Simulation summary

| compound | space group | system | method | remark | highest phonon wavenumber at q = 0 (without LO–TO splitting) [cm^-1] |
|---|---|---|---|---|---|
| B1 Ga1 P2 | No. 156 | - | PBEsol+D3(BJ) | without LO-TO splitting | 720 |
| delafossite AgRhO2 | - | - | PBEsol | without LO-TO splitting | 607 |
| rock-salt SnSb | Fm-3m | - | PBE | without LO-TO splitting | 73 |
| ScAlN2 | P-4m2 | -0.8% biaxial strain in the (001) plane | PET-MAD-S 1.6+D3(BJ) (machine-learned potential) | without LO-TO splitting | 700 |